Calculated properties

Task: estimate the ωB97X-D3(BJ) result for the transition state of the gas-phase protolysis Co(Me-amd)2 + N2H4 → Co(Me-amd)(NH2NH) + HMe-amd (quartet path; HMe-amd: N,N'-dimethylacetamidine, Me-amd: N,N'-dimethylacetamidinate).
Answer: Co-N distance (breaking bond) 2.00 Å, Co-N Mayer bond order (breaking bond) 0.57, H-N distance (breaking bond) 1.34 Å, H-N Mayer bond order (breaking bond) 0.55, Co-N distance (forming bond) 1.99 Å and Co-N Mayer bond order (forming bond) 0.66